Calculated properties

| Formula | Case | Theory | Remark | ¹³⁹La isotropic hyperfine coupling constant [MHz] | Lanthanum-139 axial hyperfine parameter b (with A∥ = a + 2b) [MHz] |
|---|---|---|---|---|---|
| hexagonal lanthana | v_O–v_O center, charge +1, spin 1/2, on the O site with 6 La at a mean 2.73 Å and the O site with 4 La at a mean 2.39 Å, about Cs symmetry, nucleus: La with 6 O at 2.35 to 2.62 Å, 4.02 Å from the atom with the most spin | HSE | hardly checked against measurements for such a metal; the orbital term is left out, and may be large; the isotropic part lacks core polarization | 153 | 7.58 |